Calculated properties

When BaCaLaNbO$_{6}$ in I$\bar{4}$ is calculated with r²SCAN, the theoretical VBM–CBM gap is 3.98 eV.
When NbIrCo in P6$_{3}$/mmc (under uniaxial strain of +1.2% in the [11$\bar{2}$0] direction) is calculated with r²SCAN (remark: without LO-TO splitting), the highest phonon wavenumber at q = 0 (without LO–TO splitting) is 247 1/cm.
When BaPbCu$_{4}$O$_{6}$ in C2/m is calculated with SCAN (remark: doubtful: it includes the strain energy of another functional's geometry), the heat of formation is -1.16 eV/atom.
We ran GGA-PBEsol on Zn$_{2}$GaAl$_{3}$O$_{8}$ in R$\bar{3}$m (biaxially strained by +1.2% in the (0001) plane) and found that its mean atomic volume is 9.8 Å³/atom.